Computed values

We ran r2SCAN+rVV10+SOC on tetragonal Pb$_2$Lu (101) (I4/mmm, no. 139) (d$_{slab}$ = 10.9 Å) (remark: doubtful) and found that its density of states within about 0.2 eV of the Fermi level is 0.833 states/eV per atom.
We ran hybrid DFT (HSE06) on Ca substituting for Ba (site 2 of 3) in Ba5Hf4S13 (I4/mmm) (1 in 10) and found that its substitution energy is 1.54 eV.
We ran r2SCAN+rVV10 on HfNiGe (Pnma) and found that its formation energy is -0.79 eV/atom.
When rhombohedral Cu$_3$Si$_2$ (R$\bar{3}$m, no. 166) is calculated with r2SCAN+D4, the density of states within about 0.4 eV of the Fermi level is 0.258 states/eV per atom.
We ran optB88-vdW on Zr substituting for Hf (6-fold site) in Hf5IrGa2 (Fmmm) (1 in 20) (remark: doubtful: it includes the strain energy of another functional's geometry) and found that its substitution energy is -0.10 eV.
We ran DFT (r2SCAN) on rhombohedral AlGaO$_3$ (R3c, no. 161) and found that its elastic constant C44 is 118.7 GPa, its Poisson's ratio (Hill average) is 0.269, its longitudinal speed of sound in a polycrystal is 8.946 km/s, its transverse speed of sound in a polycrystal is 5.030 km/s and its elastic Debye temperature is 799.2 K.
When tetragonal CuAg$_4$ (P4/mmm, no. 123) is calculated with DFT (r2SCAN), the density of states within about 0.4 eV of the Fermi level is 0.265 states/eV per atom.
When substitutional sodium on the potassium site (next to 3 Bi and 6 K) in hexagonal BiK$_2$Rb (P$\bar{6}$m2, no. 187) (1 out of 12) is calculated with hybrid DFT (HSE06) (remark: doubtful: it includes the strain energy of another functional's geometry), the substitution energy is -0.01 eV.
When monoclinic CaGe$_2$P$_2$ (C2/m, no. 12) is calculated with HSE03, the theoretical band gap is 0.00 eV.
We ran DFT-PBEsol on monoclinic Al$_3$BiO$_6$ (C2, no. 5) and found that its formation energy is -2.52 eV/atom.
We ran r2SCAN+rVV10 on substitutional iron on the titanium site (6-fold site) in eta-carbide-type Cu$_2$Ti$_4$O (1 out of 16) (remark: doubtful: the cells may be in different spin or electronic states, so their differences needn't come from the stated change) and found that its substitution energy is 0.79 eV.
We ran r2SCAN+SOC on the (100) surface of RuRh2Pt (I4/mmm) (5.7 Å film) and found that its density of states within about 0.2 eV of the Fermi level is 1.345 states/eV per atom.
We ran r2SCAN+SOC on a neutral zirconium monovacancy in monoclinic Al$_5$Ti$_2$Zr (C2/m, no. 12) (32-atom host supercell, chemical potentials taken from the elemental phases) (remark: doubtful: it includes the strain energy of another functional's geometry) and found that its formation energy is 3.02 eV.
We ran r2SCAN+D3(BJ) on tetragonal Ag$_4$PdCa$_5$ (101) (P4/mmm, no. 123) (d$_{slab}$ = 10.6 Å) (remark: doubtful: it includes the strain energy of another functional's geometry) and found that its surface energy is 0.98 J/m2.
We ran r2SCAN+SOC on substitutional niobium on the zirconium site in monoclinic Zn$_9$Zr$_2$Y (C2/m, no. 12) (1 out of 6) and found that its density of states within about 0.4 eV of the Fermi level is 0.605 states/eV per atom.
When CoCuSnBi (P3m1) is calculated with HSE12, the density of states within about 0.2 eV of the Fermi level is 0.368 states/eV per atom and the mean Fermi velocity is 7.264 10⁵ m/s.